Compound & Case & Functional & Remark & Result \\
\hline
freestanding (111)-oriented monoclinic Hf$_{0.5}$Zr$_{0.5}$O$_{2}$ (P21/c) thin film with a thickness of 2 cation layers & layered order with Hf and Zr each on every other plane, no surface passivation & HSE06 on r2SCAN+rVV10 geometries & not checked against measurements; the k-mesh can miss a band edge & electron affinity from the bulk CBM, averaged over both surfaces 2.62 eV \\
a free-standing (110) film of 8 cation layers cut from tetragonal (P42/nmc) HfO2 & indexed on a 3.6 × 3.6 × 5.2 Å cell, bare & one-shot HSE06 on r2SCAN+rVV10 orbitals and geometries & not checked against measurements; it may have no barrier to the lower form; only metastable; the k-mesh can miss a band edge & electron affinity from the bulk CBM, averaged over both surfaces 2.58 eV \\
isolated slab with 8 metal-atom layers built from bulk ferroelectric Pca21 ZrO$_{2}$ in the (101) orientation & polar axis along c, 2 O per surface replaced by 2 F each, per 37 Å² cell & one-shot HSE06 on r2SCAN+rVV10 orbitals and geometries & not checked against measurements; it may have no barrier to the lower form; only metastable; the k-mesh can miss a band edge & χ (bulk CBM, P⁺ surface) 2.93 eV; electron affinity of the P− face measured from the bulk E$_{C}$ 5.39 eV \\